Computed values

optB88-vdW//rev-vdW-DF2 gives the reaction TiCpCl3(g) + 2 SiH3CH3(g) → TiSi2(s) + CpH(g) + 2 CH4(g) + 3 HCl(g) (remark: this method missed its lab check, putting depositions too far uphill) an electronic reaction energy of 2.90 eV, a reaction free energy with each gas at 1 bar (200 °C) of 1.31 eV, a reaction free energy with each gas at 1 bar (300 °C) of 0.97 eV and a reaction free energy with each gas at 1 bar (400 °C) of 0.64 eV.
optB88-vdW//rev-vdW-DF2 predicts that the reaction Ni(iPr-amd)2(g) + 3 AlH3(N(CH3)3)(g) → NiAl3(s) + 2 CH3CH(CH3)NC(CH3)NC(CH3)CH3(g) + 3 N(CH3)3(g) + 11/2 H2(g) (iPr-amd: N,N'-diisopropylacetamidinate) (remark: this method missed its lab check, putting depositions too far uphill) has an electronic reaction energy of -0.17 eV, a reaction free energy with each gas at 1 bar (200 °C) of -4.85 eV, a reaction free energy with each gas at 1 bar (300 °C) of -5.72 eV and a reaction free energy with each gas at 1 bar (400 °C) of -6.60 eV.
r2SCAN+rVV10//rev-vdW-DF2 predicts that the reaction CoCp2(g) + SiCl4(g) + 3 H2(g) → CoSi(s) + 2 CpH(g) + 4 HCl(g) (remark: this method missed its lab check, putting depositions too far uphill) has an electronic reaction energy of 1.85 eV, a reaction free energy with each gas at 1 bar (200 °C) of 1.10 eV, a reaction free energy with each gas at 1 bar (300 °C) of 0.91 eV and a reaction free energy with each gas at 1 bar (400 °C) of 0.73 eV.
RPBE//rev-vdW-DF2 predicts that the reaction 1/2 [Cu(iPr-amd)]2(g) + 1/2 Al(CH3)3(g) → Cu(s) + 1/2 Al(iPr-amd)(CH3)2(g) + 1/2 HiPr-amd(g) + 1/4 C2H4(g) (HiPr-amd: N,N'-diisopropylacetamidine, iPr-amd: N,N'-diisopropylacetamidinate) (remark: this method missed its lab check, putting depositions too far uphill) has an electronic reaction energy of -1.12 eV, a reaction free energy with each gas at 1 bar (200 °C) of -1.31 eV, a reaction free energy with each gas at 1 bar (300 °C) of -1.36 eV and a reaction free energy with each gas at 1 bar (400 °C) of -1.40 eV.
r2SCAN+rVV10//rev-vdW-DF2 predicts that the reaction 3 W(s) + AlH3(N(CH3)3)(g) → AlN(s) + 3 WC(s) + 6 H2(g) (remark: this method missed its lab check, putting depositions too far uphill) has an electronic reaction energy of -3.03 eV, a reaction free energy with each gas at 1 bar (200 °C) of -6.58 eV, a reaction free energy with each gas at 1 bar (300 °C) of -7.10 eV and a reaction free energy with each gas at 1 bar (400 °C) of -7.63 eV.
rev-vdW-DF2 predicts that the reaction Sc(acac)3(g) + SiH4(g) → ScSi(s) + 9/4 CH3C(O)CHCCH2(g) + 15/4 CO(g) + 23/4 H2(g) (acac: acetylacetonate) (remark: this method missed its lab check, putting depositions too far uphill) has an electronic reaction energy of 14.67 eV, a reaction free energy with each gas at 1 bar (200 °C) of 6.46 eV, a reaction free energy with each gas at 1 bar (300 °C) of 5.02 eV and a reaction free energy with each gas at 1 bar (400 °C) of 3.57 eV.
optB88-vdW//rev-vdW-DF2 predicts that the reaction 1/3 Pt(s) + CH3CH2I(g) → 1/3 PtI3(s) + 3/4 C(s) + 5/4 CH4(g) (remark: not checked against measurements) has an electronic reaction energy of -1.16 eV, a reaction free energy with each gas at 1 bar (200 °C) of -1.17 eV, a reaction free energy with each gas at 1 bar (300 °C) of -1.17 eV and a reaction free energy with each gas at 1 bar (400 °C) of -1.16 eV.
r2SCAN+rVV10//rev-vdW-DF2 gives deposition of solid Mo from gaseous Mo(C6H6)2 and N2H4 by Mo(C6H6)2 + 18 N2H4 → Mo + 12 HCN + 24 NH3, with all other species gaseous (remark: this method missed its lab check, putting depositions too far uphill) an electronic reaction energy of -9.86 eV, a reaction free energy with each gas at 1 bar (200 °C) of -24.60 eV, a reaction free energy with each gas at 1 bar (300 °C) of -27.28 eV and a reaction free energy with each gas at 1 bar (400 °C) of -29.98 eV.